DFT results

low-density a-InGaZnO4 (ρ = 5.24 g/cm³), Zn atom (neighbours O at 1.92, 1.95 and 2.01 Å; H at 1.79 Å; nearest metal Zn at 2.80 Å; 1.79 Å from the defect) at an O vacancy holding one H (charge +1; as H on metal; the missing O was bonded to 1 In, 1 Ga and 1 Zn; nearest metals Zn at 1.8 Å, In at 2.0 Å, Ga at 2.8 Å, Zn at 3.0 Å and Zn at 3.3 Å) by r²SCAN ΔSCF (remark: not checked against measurements; a learned potential made the glass; the structure isn't a minimum in HSE06; without the cell's charged background, about 0.2 eV higher per unit of positive charge) → core-level Zn 2p binding-energy shift (relative to its element's mean in the defect-free film) 0.00 eV
hydroxylated (101) surface of α-cristobalite SiO2, 4.9 OH nm⁻², all single silanols, reaction O-H* + SiHCl3 → O-SiHCl2* + HCl (first ligand exchange), 1.63 nm² slab cell by r²SCAN+rVV10 (remark: this method missed its lab check on barriers) → activation barrier (from the adsorbed state) 0.74 eV, transition-state energy (relative to the separated reactants) 0.32 eV, reverse barrier (from the adsorbed products) 1.14 eV, overall barrier (largest rise from any state to a later one, desorption included) 0.74 eV